Simulation summary

Si(100)-(2×1) surface with one NH$_2$ and one H per dimer (all NH$_2$ on the same side of the dimer row), etch step (*Si)2(*SiH)Si(NH2) + H2O(g) → (*Si)2Si(NH2)(OH) + *SiH2 (H2O breaking the Si-Si dimer bond), 1.18 nm² cell by r2SCAN+rVV10 => ZPE(adsorbed reactant state) − ZPE(separated reactants) 0.09 eV, ZPE(product) − ZPE(separated reactants) 0.03 eV